First-principles data

1. HgZn4S3Se2 (Imm2): WC hole mass (harmonic mean over directions) 0.277 m_e
2. Sr2Ca2Sb2S (I4/mmm): MS1 hole mass (harmonic mean over directions) 0.401 m_e
3. HfZr2PtS8 (P2/m): rev-vdW-DF2 hole mass (harmonic mean over directions) 0.911 m_e
4. ZnS (P63mc), +1.5% uniaxial strain parallel to [1-100]: DFT-PBEsol hole mass (harmonic mean over directions) 0.512 m_e, energy relative to the unstrained cell 1.199 meV/atom, uniaxial stress, positive in tension 1.514 GPa [observed: unstrained ZnS (phase not stated): hole mass = 0.59 m_e]
5. CsY2TlS4 (P-6m2): DFT-PBEsol hole mass (harmonic mean over directions) 0.664 m_e
6. C6H8N2 (P21/c): r2SCAN+D4 hole mass (harmonic mean over directions) 1.732 m_e
7. CHI3 (P63), P = 3 GPa: SCAN hole mass (harmonic mean over directions) 0.612 m_e
8. Ca2CPNIBr (Pm): DFT (r2SCAN) (remark: doubtful) hole mass (harmonic mean over directions) 1.619 m_e
9. chalcopyrite CdSiAs2 (I-42d), -1.5% isotropic strain within the (100) plane: DFT (r2SCAN) hole mass (harmonic mean over directions) 0.167 m_e, energy relative to the unstrained cell 3.662 meV/atom, mean in-plane stress, positive in tension -1.568 GPa
10. CdC2N2S2 (C2/c), in the unit cell of CaC2N2S2: DFT (LDA) hole mass (harmonic mean over directions) 1.322 m_e
11. PS3F (Pc): HLE17 hole mass (harmonic mean over directions) 1.827 m_e
12. NaHgSe (C2/m), +2% uniaxial strain parallel to [001]: DFT-PBEsol hole mass (harmonic mean over directions) 0.495 m_e, energy relative to the unstrained cell 0.334 meV/atom, uniaxial stress, positive in tension 0.257 GPa